DFT results

At the vdW-DF2 level, a slab cut parallel to the (100) plane of ZrMo4 (about 7 Å thick ({210} on the underlying cubic axes)) shows a density of states N(E) averaged over approximately E_F ± 0.2 eV of 0.948 states/eV per atom.